DFT results

formula & symmetry & case & theory & remark & result \\
\hline
ordered FrBr0.8I0.2 & No. 71 & (100) surface plane, 7.9-Å-thick slab & hybrid DFT (HSE06) & - & theoretical minimum direct energy gap 4.058 eV \\
NbIr7 & No. 225 & - & r²SCAN+SOC & - & mean density of states in a window of roughly ±0.4 eV centred on E_F 0.723 states/eV per atom \\
RhCoAl2 & P4/mmm & - & BEEF-vdW & - & mean density of states in a window of roughly ±0.4 eV centred on E_F 0.394 states/eV per atom; spin polarisation in the vicinity of the Fermi level 11.80 %; largest atomic spin magnetic moment 0.384 Bohr magnetons \\
TiPdNi2Ge2 & P4mm & Zn substituting for Ge (next to 4 Ni, 4 Pd and 1 Ti), 1 in 8 & DFT (PBEsol) & - & substitutional energy 0.68 eV \\
K2InBiCl6 & No. 146 & neutral potassium self-interstitial, 30-atom host supercell & r²SCAN+rVV10 & - & total spin magnetic moment of the cell 1 Bohr magnetons; largest atomic spin magnetic moment 0.415 Bohr magnetons \\
Ru2O5 & No. 12 & neutral vacant oxygen site (site 2 of 3), supercell of 28 atoms, under oxygen-rich conditions & MACE-MPA-0 (machine-learned potential) & - & ΔE_f 2.24 eV \\
Ba4SbBiO & No. 107 & (100) surface plane, 10.4-Å-thick slab & r²SCAN+D4 & - & CBM depth below vacuum 1.71 eV \\
Mo3Si4 & No. 139 & - & rMS-RPBEl & - & mean density of states in a window of roughly ±0.4 eV centred on E_F 0.251 states/eV per atom \\
Au3Sn2Sb2 & No. 12 & (110) surface plane, 8.1-Å-thick slab & hybrid DFT (HSE06) & - & mean density of states in a window of roughly ±0.2 eV centred on E_F 0.352 states/eV per atom \\
La2Rh2In & No. 127 & (100) surface plane, 3.8-Å-thick slab & DFT (PBEsol) & - & γ_surf 1.11 J m⁻² \\
Sc2GaAl5N8 & Cm & neutral Ga interstitial, 32-atom cell, from the pure elements & DFT (r2SCAN) & - & ΔE_f 8.13 eV \\
nickel (Ni) & No. 225 & - & PBEsol+DMFT & - & largest long-lived d-shell local moment in the paramagnetic state 0.309 Bohr magnetons; largest instantaneous d-shell magnetic moment 1.038 Bohr magnetons; ratio of the quasiparticle effective mass to the band mass 2.203 \\
CoCu3Al5 & I-4m2 & - & DFT (PBEsol) & without LO-TO splitting & maximum zone-center phonon frequency (no LO-TO splitting) 361 cm^-1 \\
In3GaP2Sb2 & No. 160 & (11-20) surface plane, 4.3-Å-thick slab & DFT-LDA & - & CBM depth below vacuum 3.92 eV \\
Cs2HgF6 & Fm-3m & (110) surface, 9.6 Å film & hybrid DFT (HSE06) & doubtful: it includes the strain energy of another functional's geometry & γ_surf 0.08 J m⁻² \\
lutetium disilicate (Lu2Si2O7) & No. 12 & rhenium-for-silicon substitution, site fraction 1/6 & optB88-vdW & - & total spin magnetic moment of the cell 1 Bohr magnetons; largest atomic spin magnetic moment 0.777 Bohr magnetons \\